Simulation summary

* Zr$_4$Ir$_4$Si$_3$Ge (No. 6): DFT-r2SCAN volume 16.2 Å³/atom